{"formula": "LaAuGa2", "sg": "Cmcm", "xc": "DFT-r2SCAN", "450 nm reflectance [%]": 58, "550 nm reflectance [%]": 59, "633 nm reflectance [%]": 60, "650 nm reflectance [%]": 60}